tetragonal Al8 Ba1 Cu4 (I4/mmm, tetragonal) / r2SCAN / plasma frequency 4.57 eV / rms Fermi velocity 7.27 ×10⁵ m/s / resistivity times mean free path 18.2 ×10⁻¹⁶ Ω m² / lowest plasma frequency 4.52 eV / highest plasma frequency 4.66 eV / resistivity times mean free path along best axis 17.7 ×10⁻¹⁶ Ω m²
orthorhombic Hf3 N6 P1 (Cmc2_1, orthorhombic) / r2SCAN / plasma frequency 2.60 eV / rms Fermi velocity 5.71 ×10⁵ m/s / resistivity times mean free path 44.0 ×10⁻¹⁶ Ω m² / lowest plasma frequency 0.39 eV / highest plasma frequency 4.47 eV / resistivity times mean free path along best axis 15.2 ×10⁻¹⁶ Ω m²
G-phase MnAl12 / r2SCAN / plasma frequency 4.34 eV / rms Fermi velocity 6.41 ×10⁵ m/s / resistivity times mean free path 18.2 ×10⁻¹⁶ Ω m²
monoclinic Sc2 Si2 Zn1 (C2/m, monoclinic) / r2SCAN / plasma frequency 2.67 eV / rms Fermi velocity 3.06 ×10⁵ m/s / resistivity times mean free path 23.3 ×10⁻¹⁶ Ω m² / lowest plasma frequency 2.47 eV / highest plasma frequency 2.88 eV / resistivity times mean free path along best axis 18.9 ×10⁻¹⁶ Ω m²
hexagonal Al1 In1 Mg4 Pt2 (P-6m2, hexagonal) / r2SCAN / plasma frequency 5.38 eV / rms Fermi velocity 8.37 ×10⁵ m/s / resistivity times mean free path 15.1 ×10⁻¹⁶ Ω m² / lowest plasma frequency 3.54 eV / highest plasma frequency 6.09 eV / resistivity times mean free path along best axis 12.6 ×10⁻¹⁶ Ω m²
trigonal Ca2 Se3 Y1 (P-3m1, trigonal) / r2SCAN+rVV10 / plasma frequency 3.28 eV / rms Fermi velocity 6.58 ×10⁵ m/s / resistivity times mean free path 30.5 ×10⁻¹⁶ Ω m² / lowest plasma frequency 1.60 eV / highest plasma frequency 3.86 eV / resistivity times mean free path along best axis 22.2 ×10⁻¹⁶ Ω m²
orthorhombic Rh4 Sn3 Y2 (Cmce, orthorhombic) / r2SCAN / plasma frequency 2.94 eV / rms Fermi velocity 3.32 ×10⁵ m/s / resistivity times mean free path 20.1 ×10⁻¹⁶ Ω m² / lowest plasma frequency 2.42 eV / highest plasma frequency 3.57 eV / resistivity times mean free path along best axis 14.3 ×10⁻¹⁶ Ω m²
tetragonal Cu1 Ge2 Nb1 (P4/nmm, tetragonal) / r2SCAN / plasma frequency 1.88 eV / rms Fermi velocity 2.75 ×10⁵ m/s / resistivity times mean free path 45.6 ×10⁻¹⁶ Ω m² / lowest plasma frequency 1.76 eV / highest plasma frequency 1.93 eV / resistivity times mean free path along best axis 42.1 ×10⁻¹⁶ Ω m²
tetragonal Ga1 In1 Zr6 (P4/mmm, tetragonal) / r2SCAN / plasma frequency 3.37 eV / rms Fermi velocity 3.74 ×10⁵ m/s / resistivity times mean free path 16.8 ×10⁻¹⁶ Ω m² / lowest plasma frequency 3.27 eV / highest plasma frequency 3.41 eV / resistivity times mean free path along best axis 16.4 ×10⁻¹⁶ Ω m²
ZrRuB4 (Cmmm) / r2SCAN / plasma frequency 4.20 eV / rms Fermi velocity 4.95 ×10⁵ m/s / resistivity times mean free path 15.0 ×10⁻¹⁶ Ω m² / lowest plasma frequency 3.74 eV / highest plasma frequency 4.84 eV / resistivity times mean free path along best axis 11.6 ×10⁻¹⁶ Ω m²
Ce2CmN3 (Immm) / r2SCAN / plasma frequency 1.62 eV / rms Fermi velocity 1.69 ×10⁵ m/s / resistivity times mean free path 41.2 ×10⁻¹⁶ Ω m² / lowest plasma frequency 1.08 eV / highest plasma frequency 1.90 eV / resistivity times mean free path along best axis 30.9 ×10⁻¹⁶ Ω m²
orthorhombic H5 Ru1 U1 (Immm, orthorhombic) / r2SCAN / plasma frequency 2.99 eV / rms Fermi velocity 2.92 ×10⁵ m/s / resistivity times mean free path 21.4 ×10⁻¹⁶ Ω m² / lowest plasma frequency 0.36 eV / highest plasma frequency 4.66 eV / resistivity times mean free path along best axis 11.2 ×10⁻¹⁶ Ω m²
tetragonal Ca5 Cd1 Cu2 (I4/mcm, tetragonal) / r2SCAN / plasma frequency 3.17 eV / rms Fermi velocity 4.24 ×10⁵ m/s / resistivity times mean free path 21.8 ×10⁻¹⁶ Ω m² / lowest plasma frequency 2.88 eV / highest plasma frequency 3.31 eV / resistivity times mean free path along best axis 20.1 ×10⁻¹⁶ Ω m²
hexagonal Bi1 In1 Mg14 (P-6m2, hexagonal) / r2SCAN / plasma frequency 4.69 eV / rms Fermi velocity 7.58 ×10⁵ m/s / resistivity times mean free path 17.9 ×10⁻¹⁶ Ω m² / lowest plasma frequency 4.51 eV / highest plasma frequency 5.02 eV / resistivity times mean free path along best axis 16.2 ×10⁻¹⁶ Ω m²
orthorhombic Ag1 Sc3 (Immm, orthorhombic) / r2SCAN / plasma frequency 3.08 eV / rms Fermi velocity 2.79 ×10⁵ m/s / resistivity times mean free path 16.1 ×10⁻¹⁶ Ω m² / lowest plasma frequency 2.45 eV / highest plasma frequency 3.67 eV / resistivity times mean free path along best axis 12.7 ×10⁻¹⁶ Ω m²
orthorhombic Ba3 Mg4 Si4 (Immm, orthorhombic) / r2SCAN / plasma frequency 0.98 eV / rms Fermi velocity 3.90 ×10⁵ m/s / resistivity times mean free path 212 ×10⁻¹⁶ Ω m² / lowest plasma frequency 0.56 eV / highest plasma frequency 1.41 eV / resistivity times mean free path along best axis 112 ×10⁻¹⁶ Ω m²